Simulation summary

| Crystal | Space group | Functional | Result |
|---|---|---|---|
| GaCrWO6 | P4_2nm, no. 102 | r2SCAN+U | electron density-of-states effective mass 3.3 m0; N_C (300 K) 1.5e+20 cm^-3; energy separation to the next conduction band of the same spin 0.06 eV; hole effective mass 6.9 m0; m_dh* 11 m0; hole effective density of states (Nv) at room temperature 8.8e+20 cm^-3 |
| Cd5Te4Se | P3m1 | r2SCAN+rVV10 | electron density-of-states effective mass 0.13 m0; N_C (300 K) 1.1e+18 cm^-3; energy offset of the second conduction band from the first 0.47 eV; hole effective mass 0.94 m0; m_dh* 1.3 m0; hole effective density of states (Nv) at room temperature 3.6e+19 cm^-3 |
| Cs2AgAlCl6 | P-3m1, no. 164 | r2SCAN+rVV10 | electron density-of-states effective mass 0.42 m0; N_C (300 K) 6.9e+18 cm^-3; energy offset of the second conduction band from the first 0.58 eV; hole effective mass 7.8 m0; m_dh* 16 m0; hole effective density of states (Nv) at room temperature 1.5e+21 cm^-3 |
| C10H8N4S | P3_221, no. 154 | r2SCAN+rVV10 | electron density-of-states effective mass 14 m0; N_C (300 K) 1.3e+21 cm^-3; energy offset of the second conduction band from the first 0.00 eV; hole effective mass 23 m0; m_dh* 12 m0; hole effective density of states (Nv) at room temperature 1e+21 cm^-3 |
| C5H9NO2 | P2_12_12_1, no. 19 | r2SCAN+rVV10 | electron density-of-states effective mass 9.0 m0; N_C (300 K) 6.8e+20 cm^-3; energy offset of the second conduction band from the first 0.00 eV; hole effective mass 5.2 m0; m_dh* 16 m0; hole effective density of states (Nv) at room temperature 1.7e+21 cm^-3 |
| K4Ge9O20 | I4_1/a, no. 88 | DFT (r2SCAN) | electron density-of-states effective mass 0.42 m0; N_C (300 K) 6.9e+18 cm^-3; energy offset of the second conduction band from the first 1.25 eV; m_dh* 34 m0; hole effective density of states (Nv) at room temperature 4.9e+21 cm^-3; energy separation between the two highest valence bands 0.00 eV |
| double perovskite Sr2LuNbO6 | - | DFT (r2SCAN) | electron density-of-states effective mass 1.1 m0; N_C (300 K) 2.7e+19 cm^-3; energy offset of the second conduction band from the first 0.04 eV; hole effective mass 2.6 m0; m_dh* 3.9 m0; hole effective density of states (Nv) at room temperature 2e+20 cm^-3 |
| RbAgLa2Br8 | P2/m | r2SCAN+rVV10 | electron density-of-states effective mass 13 m0; N_C (300 K) 1.1e+21 cm^-3; energy offset of the second conduction band from the first 0.08 eV; hole effective mass 2.1 m0; m_dh* 5.1 m0; hole effective density of states (Nv) at room temperature 2.9e+20 cm^-3 |